{"formula": "AlAs(110) contacted by Cd", "xc": "r2SCAN", "interfacial energy σ [J/m2]": 0.789}